Simulation summary

[r2SCAN+DMFT at 600 K] Ga3MnMg2 (space group #63), double counting: following, kelvin: 600: magnetic-ion character at the poorer band edge in DMFT, set to 0 if gapless or if a wide band determines the gap = 0.00 %
[r2SCAN+DMFT at 600 K with a fixed double counting] Co3Fe2Ge (space group #164), double counting: fixed, kelvin: 600: magnetic-ion character at the poorer band edge in DMFT, set to 0 if gapless or if a wide band determines the gap = 0.00 %
[r2SCAN+DMFT at 600 K with a fixed double counting] Ni3Fe7 (space group #12), double counting: fixed, kelvin: 600: magnetic-ion character at the poorer band edge in DMFT, set to 0 if gapless or if a wide band determines the gap = 0.00 %
[r2SCAN+DMFT at 600 K with a fixed double counting] Pt3Co13 (space group #187), double counting: fixed, kelvin: 600: magnetic-ion character at the poorer band edge in DMFT, set to 0 if gapless or if a wide band determines the gap = 0.00 %
[r2SCAN+DMFT at 600 K with a fixed double counting] PtFe2 (space group #141), double counting: fixed, kelvin: 600: magnetic-ion character at the poorer band edge in DMFT, set to 0 if gapless or if a wide band determines the gap = 0.00 %
[r2SCAN+DMFT at 600 K with a fixed double counting] Co4ZrSc5 (space group #123), double counting: fixed, kelvin: 600: magnetic-ion character at the poorer band edge in DMFT, set to 0 if gapless or if a wide band determines the gap = 0.00 %
[r2SCAN+DMFT at 600 K] RuMg3O6 (space group #148), double counting: following, kelvin: 600: magnetic-ion character at the poorer band edge in DMFT, set to 0 if gapless or if a wide band determines the gap = 0.00 %
[r2SCAN+DMFT at 600 K with a fixed double counting] Co10FeB3 (space group #225), double counting: fixed, kelvin: 600: magnetic-ion character at the poorer band edge in DMFT, set to 0 if gapless or if a wide band determines the gap = 0.00 %
[PBEsol+DMFT at 600 K] olivine FeMgSiO4, double counting: following, kelvin: 600: magnetic-ion character at the poorer band edge in DMFT, set to 0 if gapless or if a wide band determines the gap = 0.00 %
[r2SCAN+DMFT at 600 K with a fixed double counting] CoFeSi (space group #164), double counting: fixed, kelvin: 600: magnetic-ion character at the poorer band edge in DMFT, set to 0 if gapless or if a wide band determines the gap = 0.00 %
[r2SCAN+DMFT at 600 K with a fixed double counting] Ni9Mg2La (space group #166), double counting: fixed, kelvin: 600: magnetic-ion character at the poorer band edge in DMFT, set to 0 if gapless or if a wide band determines the gap = 0.00 %
[r2SCAN+DMFT at 600 K with a fixed double counting] Co2La2Ge2C (space group #12), double counting: fixed, kelvin: 600: magnetic-ion character at the poorer band edge in DMFT, set to 0 if gapless or if a wide band determines the gap = 0.00 %